Calculated properties

We ran Boltzmann equation in r²SCAN+rVV10, with As's mass set to 45.8 on tetragonal ZnBeGe2As4 (I-42m) (temperature: 750, mass of: As, mass: 45.8) (remark: without scattering by electrons) and found that its b-axis lattice thermal conductivity at 750 K (BTE, r2SCAN) with the atomic mass of one element changed is 11.29 W m⁻¹ K⁻¹ and its lattice thermal conductivity along the c axis at 750 K (BTE, r2SCAN, one element's mass modified) is 8.84 W m⁻¹ K⁻¹.